{"compound": "gas-phase ligand exchange via proton transfer PtF6 + CH3CH(CH3)OH → Pt(CH3CH(CH3)O)F5 + HF", "method": "r2SCAN-D4//ωB97X-D3(BJ)", "remark": "the same calculation in ωB97M-V missed its lab check on activation energies; DFT didn't confirm the whole path; strong spin-orbit coupling is left out", "enthalpy of the activated complex at 298 K relative to the separated-reactant asymptote (triplet route, elementary step 2 of 2) [kJ/mol]": -7.2}
{"compound": "vapor-phase conversion of HfI4 and TiCl4 into HfClI3 and TiCl3I by exchange of ligands", "method": "r2SCAN-D4//ωB97X-D3(BJ)", "remark": "not checked against measurements; a lower saddle may exist", "ΔH_TS (298 K, singlet, step 2 of 2, vs. separated reactants) [kJ/mol]": 1.5}
{"compound": "the gas-phase ligand exchange Rh(C2H4)2(acac) + SiH3N(CH3)2 → Rh(N(CH3)2)(C2H4)2 + SiH3OC(CH3)(CHC(CH3)(O))", "system": "acac: acetylacetonate", "method": "PW6B95-D3(BJ)//ωB97X-D3(BJ)", "remark": "not checked against measurements", "ΔH_TS (298 K, singlet, step 1 of 2, vs. separated reactants) [kJ/mol]": 50.6}
{"compound": "the gas-phase reaction Ru(EtCp)(dmpd) + SiH(NH2)3 → RuH(EtCp) + Si(NH2)3(CH(C(CH2)(CH3))2)", "system": "second reactant: a molecular model of a hydride on nitride; surface modeled: silicon nitride; dmpd: 2,4-dimethylpentadienyl", "method": "ωB97M-V//ωB97X-D3(BJ)", "remark": "not checked against measurements; DFT didn't confirm the whole path; the saddle lies below the separated products; part of the path wasn't followed, so the barrier may be higher", "ΔH‡(298 K) from separated reactants on the singlet surface [kJ/mol]": 116.2}